Calculated properties

Task: estimate the rev-vdW-DF2 result for the reaction HI* → H* + I* on Ru(0001) precovered with 0.6 cymene per nm² (1.59 nm² cell, cymene: p-cymene) (remark: this method missed its lab check on clean surfaces' barriers; the path may rise further; any barrier to entering the layer is left out; only an estimate, as no saddle converged).
Answer: transition-state energy relative to the gas-phase reactant -0.59 eV

Task: estimate the r²SCAN+rVV10 result for an isolated Y adatom on the clean (010) surface of NiSi (space group Pnma, shortest axis b) (remark: this method missed its lab check on metal adatoms; the thin slab distorts; the surface is metastable, as it has a lower form; one such structure, met by chance).
Answer: adsorption energy relative to the gas-phase atom after incorporation into or restructuring of the surface -6.385 eV

Q: What does PBEsol on HSE06 geometries give for Ti on C's site in C [Fd-3m] (charge +1, spin 1/2, about C1 symmetry, nucleus: C with 4 C at 1.48 to 1.57 Å, 2.68 Å from the atom with the most spin)?
A: The A_iso(¹³C) is 6.77 MHz, the b(¹³C) (where A∥ = a + 2b) is 0.51 MHz and the atomic spin population (Voronoi partitioning) is 0.004 electrons.

Task: estimate the B3LYP-D4/C-PCM result for the fourth intermediate in the aqueous cleavage of the Si-N bond of SiF3-NHSiH3 (a cluster model of silicon nitride) by water (2 further explicit waters, in pure water, associative path; at this point: adduct).
Answer: Si–N distance to the leaving group 1.967 Å, interatomic distance between Si and O in the new bond 1.630 Å and angle between the newly bound group and the leaving group at the reaction center 87 degrees

Q: What does harmonic transition-state theory on optB88-vdW//rev-vdW-DF2 give for the reaction H2* → 2 H* on Si-terminated PtSi(011) (axes b < a < c) precovered with 12.7 Pt per nm² (in-plane cell area 1.58 nm²) (remark: the same calculation in rev-vdW-DF2 missed its lab check on clean surfaces' barriers; the layer has a lower arrangement that the search missed; the surface itself rearranges; counts from the reactant's rearranged layer; the layer is metastable)?
A: The log10 of the reaction probability per gas-surface collision at 300 °C is -1.6.

Q: What does RPBE ΔSCF on r²SCAN+rVV10 geometries give for a Si atom (bonded to 4 Cl, and to Ta of the surface) of intact adsorbed SiCl4 on structurally distorted (100)-oriented cubic TaN with a bare surface (surface coverage 0.65 nm⁻²) (remark: its lab check passed, but had no case like this; the thin slab distorts; the surface is metastable, as it has a lower form; partly dissociated, with a bond stretched by over 18%; the slab is probably too thin, so it may be 0.4 eV off; at best metastable, as a reacted form is lower)?
A: The Si 2p3/2 core-level binding energy relative to EF (calibrated against one experimental peak) is 101.76 eV.

Q: What does LAK on r²SCAN geometries give for a Zn atom (bonded to 4 O; to 3 O without the defect; 3.31 Å from the defect) at an O vacancy (charge +2; the missing O was bonded to 3 In; nearest metals In at 2.4 Å, In at 2.5 Å, In at 3.0 Å, Zn at 3.1 Å and In at 3.2 Å) in In-Ga-Zn oxide (amorphous, 3:1:1 metal atomic ratio) (remark: such values missed their lab check; a learned potential made the glass)?
A: The ⁶⁷Zn C_Q is 33.0 MHz.

Task: estimate the rev-vdW-DF2 result for the CH2CNH adsorbate on Pt(111).
Answer: ΔZPE_ads 0.1 eV, net charge of the adsorbed species by Bader analysis -0.14 e, work function change upon adsorption at one adsorbate per 1.29 nm² -0.61 eV and harmonic ν_max of the adsorbate 3350 cm^-1

Task: estimate the r2SCAN meta-GGA result for Zr-site La neighboring O-site F (LaZr–FO) in monoclinic zirconium(IV) oxide [P2_1/c] (charge 0, on the O site with 3 Zr at 2.05 to 2.16 Å, atom: F with 2 Zr at 2.19 Å, 1 La at 2.46 Å and 6 O at 2.65 to 2.78 Å, part of the defect).
Answer: ground-state partial charge on fluorine from Bader analysis -0.80 e

Task: estimate the r²SCAN ΔSCF on r²SCAN+rVV10 geometries result for an N atom (bonded to C and Mo; one of 2 alike) of intact adsorbed Mo(NtBu)2(NMe2)2 on amorphous SiO2 surface with F at an areal density of 4.1 atoms/nm² (surface coverage 0.69 nm⁻²) (remark: its lab check passed, but had no case like this; one small patch, and a learned potential made the glass; the surface is metastable, as it has a lower form).
Answer: N 1s core-level binding energy (CLBE, from the surface's pre-adsorption vacuum level, aligned to one measured peak) 403.16 eV

Q: What does r2SCAN meta-GGA give for the nearest metal to an H on metal at an O vacancy holding one H (charge +1) in amorphous In-Ga-Zn oxide (In:Ga:Zn = 2:1:1) (remark: such values missed their lab check; a learned potential made the glass)?
A: The ⁷¹Ga QCC magnitude (C_Q), avg. of 8 sites where the metal is Ga is 18.5 MHz, the magnitude of the weakest ⁷¹Ga NMR quadrupolar coupling C_Q among 8 such Ga sites is 6.0 MHz, the ⁷¹Ga nuclear quadrupole coupling constant C_Q (largest absolute value, 8 sites with Ga in that position) is 26.8 MHz and the standard deviation (1σ) of the magnitude of the ⁷¹Ga quadrupolar coupling constant C_Q over 8 sites where that atom is Ga is 6.5 MHz.

Task: estimate the r2SCAN meta-GGA result for layered hexagonal (held flat) Al0.67Sc0.33N with Ti on 8.33% of the cation sites and C on 8.33% of the anion sites (stress-free, one quasi-random Al28Sc16Ti4C4N44 cell) (remark: not checked against measurements).
Answer: lattice constant a 3.457 Å and unit-cell parameter c 4.322 Å